formula & system & method & remark & result \\
\hline
(NH2 + H)/GaN(10-10) at full coverage (one NH2 atop each surface Ga, one H atop each surface N) & band of the antisymmetric N-H stretch of weakly hydrogen-bonded NH2 bonded to Ga and Hf (one mode per cell) at the reacting site after the step N-H* + HfCl4 → N-HfCl3* + HCl, 1.0 nm² cell & rev-vdW-DF2 & the product may have lower forms & average interatomic distance in the bonds that stretch 1.030 Å \\
gas-phase reaction Mn(CF3)(CO)5 → Mn(CO)5 + CF3 & - & a collision-limit estimate on r²SCAN-D4//PBE0-D3(BJ) & not checked against measurements & common logarithm of an upper bound on the high-pressure-limit rate constant in s⁻¹ at 200 °C -4.1; common logarithm of an upper bound on the high-pressure-limit rate constant in s⁻¹ at 300 °C 0.0; common logarithm of an upper bound on the high-pressure-limit rate constant in s⁻¹ at 400 °C 2.9 \\
amorphous Ga-Zn-O with Ga:Zn = 5:1 & O atom (bonded to 3 Ga; 2.73 Å from the defect) at an O vacancy holding one H (charge +1; as H on metal; the missing O was bonded to 3 Ga; nearest metals Ga at 1.6 Å, Ga at 1.9 Å, Ga at 3.0 Å, Ga at 3.2 Å and Ga at 3.6 Å) & r2SCAN meta-GGA & such values missed their lab check; a learned potential made the glass; includes a lasting rearrangement of the glass & ¹⁷O quadrupolar coupling constant C_Q 6.11 MHz; ηQ 0.47 \\
a-InGaZnO4 (6.9 OH/nm²) & band of the O-H stretch of weakly hydrogen-bonded OH bonded to Ga (one mode per cell) at the reacting site before the step O-H* + HfCl4 → O-HfCl3* + HCl, 1.2 nm² cell & GGA-PBEsol & not checked against measurements; one small patch, and a learned potential made the glass & integrated IR absorption intensity per cell, polarised along the surface normal 0.0 km/mol \\
reaction Hf(CH3O)(MeCp)* → Hf(MeCp)* + CH3O* on Hf/N-terminated HfN(100) & - & rev-vdW-DF2 & - & Hf–O distance in the transition state, breaking bond 3.46 Å; magnitude of the imaginary frequency at the transition state in the rigid-slab approximation 111 cm⁻¹; net charge on the adsorbate at the saddle point (Bader partitioning) -0.42 e; ZPE difference between transition state and initial state -0.01 eV \\
B4 zinc oxide & (Ag_{Zn} + Al_{Zn}) complex, in its lowest form at each charge & r2SCAN meta-GGA & not checked against measurements & lowest principal value of the defect elastic dipole, q = +1, Fermi energy at the valence-band maximum (expansion positive) 1.4 eV; intermediate principal value of the elastic dipole tensor (positive = expansive) for charge state +1, Fermi level at the VBM 4.2 eV; most positive principal value of the elastic dipole tensor for charge state +1, Fermi level pinned at the VBM (positive for an expansive defect) 7.4 eV \\
(2×2)-O_hcp/Ru(0001) at θ_O = 0.25 & C atom (bonded to 3 H and C; one of 2 alike) of intact adsorbed iPrOH, coverage 0.99 per nm² & PBEsol ΔSCF on r²SCAN+rVV10 geometries & not checked against measurements; the hole is probably overscreened in this small cell & core-level C 1s binding-energy shift (relative to C bonded to 3 H and C in gaseous iPrOH, a mean over 2 such atoms, after adding the adsorbate-free surface's work function) -0.31 eV \\
amorphous multicomponent oxide with In, Ga and Zn cations in a mole ratio of 1:4:1 & Zn atom (bonded to 5 O; 3.54 Å from the defect) at interstitial H (charge +1; as a hydroxyl; nearest metals Ga at 2.3 Å, Zn at 2.3 Å, Ga at 2.4 Å, Ga at 2.5 Å and In at 2.8 Å) & HSE06 on r²SCAN geometries & such values missed their lab check; a learned potential made the glass & ⁶⁷Zn quadrupole coupling constant (C_Q) -23.8 MHz \\